Computed values

Within r2SCAN, LaAuH (P4/nmm) is found to have an average net Bader charge per La atom of 1.67 e, an average net Bader charge per Au atom of -0.98 e and an average net Bader charge per H atom of -0.70 e.
Y5BTe4 (I4) was studied in r²SCAN+rVV10, where its Y 4d orbital occupancy per atom equals 2.1, its mean energy of the filled yttrium 4d states measured from the Fermi level equals -3.08 eV, its B 2p orbital occupancy per atom equals 2.7, its mean energy of the filled boron 2p states measured from the Fermi level equals -1.48 eV, its Te 5s orbital occupancy per atom equals 1.6 and its mean energy of the filled tellurium 5s states measured from the Fermi level equals -12.58 eV.
MnFe2 (I4/mmm) was studied in r2SCAN, where its largest sphere-integrated spin magnetic moment equals 3.25 μB.
chromium ferrite (P4_1) was studied in r²SCAN+U, where its Pugh's ductility index (B/G) equals 2.75, its longitudinal sound velocity equals 7.56 km s⁻¹, its sound velocity vT (shear mode) equals 3.74 km s⁻¹, its average acoustic velocity equals 4.20 km s⁻¹, its ΘD equals 569 K and its amorphous limit of the lattice thermal conductivity equals 1.7 W/m·K.